{"compound": "monoclinic NO2", "space_group": "No. 11", "method": "HSE06 hybrid DFT", "calculated energy band gap [eV]": 3.3}
{"compound": "CoOsBe4", "space_group": "P321", "method": "r2SCAN meta-GGA", "formation energy from the elements [eV/atom]": 0.0}
{"compound": "tetragonal ZrTa2WOs2", "space_group": "No. 123", "method": "r2SCAN meta-GGA", "magnetic moment [μB/atom]": 0.0}
{"compound": "trigonal CsSrVO4", "space_group": "No. 143", "method": "DFT (PBE)", "magnetic moment [μB/atom]": 0.0}
{"compound": "rhombohedral RbLaO2", "space_group": "No. 166", "method": "r2SCAN meta-GGA", "mass density [g/cm³]": 5.38, "formation energy with respect to competing phases [meV atom⁻¹]": -102, "E_coh [eV/atom]": 5.42}
{"compound": "cubic Li6PdI8", "space_group": "No. 225", "method": "r2SCAN+rVV10", "formation energy from the elements [eV/atom]": -1.1}
{"compound": "tetragonal CsNa2TaSe4", "space_group": "No. 121", "method": "r2SCAN+rVV10", "K0 [GPa]": 21}
{"compound": "orthorhombic Cs3AuPbGe3", "space_group": "No. 31", "method": "HSE06 hybrid DFT", "calculated energy band gap [eV]": 1.1}
{"compound": "tetragonal BaLaTa2N5", "space_group": "No. 123", "method": "r2SCAN meta-GGA", "mass density [g/cm³]": 8.85, "formation energy with respect to competing phases [meV atom⁻¹]": -42, "E_coh [eV/atom]": 6.56, "D(EF) [per eV per atom]": 0.08}
{"compound": "trigonal LiMnAlF6", "space_group": "No. 149", "system": "double counting: following, kelvin: 600", "method": "PBEsol+DMFT at 600 K", "magnetic-ion share of the DMFT DOS at the gap edge where that share is smaller (0 if gapless or if a wide band sets the gap) [%]": 85, "site-averaged persistent magnetic moment μ_Mn in DMFT [μ_B]": 4.9}
{"compound": "orthorhombic RbFe2S3", "space_group": "No. 63", "method": "DFT (PBE)", "calculated min. direct gap [eV]": 0.77}
{"compound": "La3LuO4Cl4", "space_group": "P4mm", "method": "HSE06 hybrid DFT", "atomic volume [Å3/atom]": 19}